First-principles data

When CsGdHgSe3 in Cmcm is calculated with r2SCAN+rVV10, the η_Q(Gd) is 0.18.
When electron carriers in Pt1 S5 Ta1 in Cmcm is calculated with r2SCAN+SOC (remark: The undoped crystal's own electrons and holes change the coefficient by 10 μV/K or more up to 10²⁰ per cm³ at 300 K, up to 10²⁰ at 600 K and up to 10²¹ at 900 K, and the second set's often at heavier doping and lower temperature too. Those values, of which some even have their sign reversed, hang on the overlap, and on giving electrons and holes the same relaxation time. r2SCAN can close a real gap. HSE06 gives these bands no gap), the absolute Seebeck coefficient S(T = 300 K) at doping level N = 1e+20 cm⁻³ is 4 uV/K.
We ran r2SCAN+SOC on electrons in Sb4Se3 in R-3m (remark: The undoped crystal's own electrons and holes change the coefficient by 10 μV/K or more up to 10²⁰ per cm³ at 300 K, up to 10²⁰ at 600 K and up to 10²⁰ at 900 K, and the second set's often at heavier doping and lower temperature too. Those values, of which some even have their sign reversed, hang on the overlap, and on giving electrons and holes the same relaxation time. r2SCAN can close a real gap. HSE06 gives these bands no gap) and found that its absolute Seebeck coefficient S(T = 900 K) at doping level N = 1e+18 cm⁻³ is -7 uV/K and its absolute Seebeck coefficient S(T = 900 K) at doping level N = 1e+19 cm⁻³ is -8 uV/K.
We ran r2SCAN+rVV10 with HSE06 band edges on a film of Cu (111) on α-silicon nitride-type Si3N4 (10−10) and found that its barrier height Φ_Bn is 4.23 eV.
We ran r2SCAN+rVV10 on Ba4 Pt1 Rh1 in C2/c and found that its ħω_p is 1.89 eV, its rms Fermi velocity ⟨v_F²⟩^(1/2) is 3.42 ×10⁵ m/s, its interconnect figure of merit ρλ is 51.2 ×10⁻¹⁶ Ω m², its lowest plasma frequency ω_p is 1.59 eV, its largest principal value of ω_p is 2.10 eV and its electrical resistivity times electron mean free path (ρ·λ) for transport along the best axis is 42.8 ×10⁻¹⁶ Ω m².
We ran r2SCAN on C3 Na3 O9 Y1 in Ama2 (absolute temperature 300 K) and found that its frequency ω at which the normalized cumulative κ_L of 100 nm grains reaches 50% is 62 cm⁻¹ and its frequency ω at which the normalized cumulative κ_L of 100 nm grains reaches 90% is 190 cm⁻¹.
When La2Rh3IrGe4 in P-4m2 is calculated with r2SCAN, the Ir quadrupolar coupling constant C_Q (absolute value) is 106 MHz and the max. NQR freq. (Ir) is 53.0 MHz.
We ran r2SCAN+rVV10 with HSE06 band edges on antisite tungsten on the sulfur sublattice in tungstenite (WS2) in P6_3/mmc (remark: further charges may be stable) and found that its trap level E_t − E_v (+/0) is 0.59 eV, its trap depth E_c − E_t (+/0) is 0.98 eV, its trap level E_t − E_v (0/-) is 1.23 eV and its trap depth E_c − E_t (0/-) is 0.35 eV.
We ran r2SCAN+rVV10 with HSE06 band edges on the Pnnm FeSe2 (010)/C2/m ZnV2O6 (001) interface and found that its valence band offset of the film with respect to the substrate is 2.42 eV and its conduction band offset of the film with respect to the substrate is 0.41 eV.
When LaYC in C2/m is calculated with r2SCAN+rVV10, the cell volume per atom is 25.3 Å³/atom.
When Ga4 Pt5 Sr2 in Fmmm is calculated with r2SCAN, the visible transmittance T_vis at a film thickness of 10 nm is 34 %.
When electron carriers in Ba5 Bi2 O1 Se1 in P4/mmm is calculated with HSE06+SOC, the absolute Seebeck coefficient S(T = 900 K) at doping level N = 1e+18 cm⁻³ is -44 uV/K.